[TASK] C substituting for O together with added H near the amorphous SiO₂/amorphous InGaZnO₄ interface (structural model 2), 3.4 Å into the amorphous InGaZnO4 from interface 2 (remark: one site in one model; shallow levels aren't counted; the passivant doesn't stay bonded at the defect; includes a wider rearrangement of the stack): stable charge with the Fermi level at the VBM of amorphous InGaZnO4 = 7 e, stable charge with the Fermi level at the CBM of amorphous InGaZnO4 = -1 e